Computed values

amorphous InGaZnO4 of low density (4.75 g/cm³), O atom (neighbours Ga at 1.86 Å (which has 4 O), In at 2.09 Å (5 O), In at 2.21 Å (6 O)), defect-free, quenched sample 8, 1 eV broadening, energy scale calibrated to ZnO's measured peak
functional: LAK with a full core hole on r2SCAN geometries
remark: not checked against measurements; a learned potential made the glass
peak absorption cross section at the oxygen K edge (1st peak out of 2): 0.90 Mb
peak absorption cross section at the oxygen K edge (2nd peak out of 2): 0.90 Mb

a-InGaZnO (In:Ga:Zn = 2:1:2), O atom (neighbours Ga at 1.82 Å (which has 4 O), Zn at 2.00 Å (4 O), In at 2.16 Å (5 O), In at 2.40 Å (6 O)), sample 7, generated by quenching, no defect introduced, smeared by 1 eV, energy axis anchored to the peak position measured for ZnO
functional: r2SCAN with half a core hole
remark: not checked against measurements; a learned potential made the glass
peak absorption cross section at the oxygen K edge (1st peak out of 2): 0.85 Mb
peak absorption cross section at the oxygen K edge (2nd peak out of 2): 1.09 Mb

a-InGaZnO (In:Ga:Zn = 1:4:1), O atom (neighbours Ga at 1.84 Å (which has 4 O), Zn at 1.99 Å (4 O), In at 2.11 Å (6 O); 2.58 Å from the defect) at an O vacancy (charge 0; the missing O was bonded to 2 Ga and 1 Zn; nearest metals Ga at 1.5 Å, Ga at 1.6 Å, Zn at 2.2 Å, Zn at 3.6 Å and Zn at 3.6 Å), 1 eV line broadening, absolute energy scale set by the measured peak of ZnO
functional: r2SCAN with a full core hole
remark: not checked against measurements; a learned potential made the glass
peak absorption cross section at the oxygen K edge (1st peak out of 4): 1.12 Mb
peak absorption cross section at the oxygen K edge (2nd peak out of 4): 0.89 Mb
O K-edge NEXAFS cross section at the 3rd of 4 maxima: 0.54 Mb
oxygen K-edge X-ray absorption cross section at peak 4 of 4: 0.42 Mb